First-principles data

GGA-PBE gives ordered Mg0.5Cd0.25Zn0.25S (space group P3m1) a lowest Γ-point phonon frequency excluding acoustic modes (imaginary reported as negative) of 37.97 cm-1 and a mean high-frequency relative permittivity of 4.936.
GGA-PBEsol predicts that MnZnSe2 (space group P-3m1) has a lowest Γ-point phonon frequency excluding acoustic modes (imaginary reported as negative) of 83.60 cm-1.
PET-OMat-S (machine-learned potential) predicts that Sb2SeTe2 (space group Pm) has a lowest Γ-point phonon frequency excluding acoustic modes (imaginary reported as negative) of 37.76 cm-1.
PET-OMAD-S (machine-learned potential) predicts that ordered Hf0.5Ti0.5Si2 (space group Amm2) has a lowest Γ-point phonon frequency excluding acoustic modes (imaginary reported as negative) of 152.3 cm-1.
MACE-MPA-0 (machine-learned potential) gives InBP2 (space group R3m) a lowest Γ-point phonon frequency excluding acoustic modes (imaginary reported as negative) of 83.07 cm-1.
PET-OMat-S (machine-learned potential) predicts that NbW2CrP2 (space group P4mm) has a lowest Γ-point phonon frequency excluding acoustic modes (imaginary reported as negative) of 100.8 cm-1.
GGA-PBE predicts that NbWO4 (space group Cmmm) has a lowest Γ-point phonon frequency excluding acoustic modes (imaginary reported as negative) of 134.6 cm-1.
PET-OMat-S (machine-learned potential) gives BaCuNiAs2 (space group I-4m2) a lowest Γ-point phonon frequency excluding acoustic modes (imaginary reported as negative) of 15.40 cm-1.
PET-OMat-S (machine-learned potential) gives Pd6GeSi2 (space group P-62m) a lowest Γ-point phonon frequency excluding acoustic modes (imaginary reported as negative) of 25.89 cm-1.
PET-OMat-S (machine-learned potential) gives PdNiGeSi (space group Pmn2_1) a lowest Γ-point phonon frequency excluding acoustic modes (imaginary reported as negative) of 94.70 cm-1.
EAM (force field) predicts that Pt3Pd2 (space group C2/m) has a lowest Γ-point phonon frequency excluding acoustic modes (imaginary reported as negative) of 102.0 cm-1.
GGA-PBEsol predicts that ordered In0.8Al0.2Sb (space group R3m) has a lowest Γ-point phonon frequency excluding acoustic modes (imaginary reported as negative) of 24.52 cm-1.
GGA-PBE predicts that WIrO4 (space group P2_1/c) has a lowest Γ-point phonon frequency excluding acoustic modes (imaginary reported as negative) of -151.9 cm-1.
SevenNet-0 (machine-learned potential) gives NbMo2 (space group P-3m1) a lowest Γ-point phonon frequency excluding acoustic modes (imaginary reported as negative) of 117.6 cm-1.
GGA-PBEsol predicts that NiAgCu2 (space group I-4m2) has a lowest Γ-point phonon frequency excluding acoustic modes (imaginary reported as negative) of 146.7 cm-1.
EAM (force field) predicts that Ti2CuAl3 (space group Cm) has a lowest Γ-point phonon frequency excluding acoustic modes (imaginary reported as negative) of 116.3 cm-1.